{"formula": "Ru2Rh3CoAl6", "sg": "I4/mmm, no. 139", "case": "neutral ruthenium antisite on the aluminum site (next to 2 Co, 4 Rh and 2 Ru), 24-atom cell", "xc": "r²SCAN", "density of states within about 0.4 eV of the Fermi energy [states/eV per atom]": 0.312, "spin polarisation near the Fermi level [%]": 8.89, "maximum spin magnetic moment on a single atom [μB]": 1.524}
{"formula": "La2Pd4AgGa3", "sg": "P-4m2, no. 115", "xc": "LDA", "remark": "doubtful: the k-mesh, or the interpolation on it, may be too coarse", "density of states within about 0.4 eV of the Fermi energy [states/eV per atom]": 0.574}